Computed values

harmonic transition-state theory on optB88-vdW//rev-vdW-DF2 run on reaction Ti(NH2)CpCl3* → TiCp(NH)Cl3* + H* on N/Ti-terminated TiN(100) (remark: the same calculation in rev-vdW-DF2 missed its lab check on barriers) finished: log10 of the forward rate constant in s⁻¹ at 200 °C = -0.6, log10 of the forward rate constant in s⁻¹ at 300 °C = 1.7, log10 of the forward rate constant in s⁻¹ at 400 °C = 3.3, log₁₀(k_−1/s⁻¹), reverse step, per site with θ = 1 for each reacting adsorbate, T = 300 °C = 5.9
HSE06 run on hydrogen at an interstitial site near the junction of monoclinic-phase HfO2(001) and amorphous SiO2, 1.6 Å into the amorphous SiO2 from interface 1, bonded to 1 O at charge +1, bonded to 1 Si at charge -1 (remark: one site in one model; shallow levels aren't counted; includes a wider rearrangement of the stack) finished: thermodynamically stable charge state at E_F = E_VBM of monoclinic HfO2 = 1 e, stable q for E_F = CBM of monoclinic HfO2 = -1 e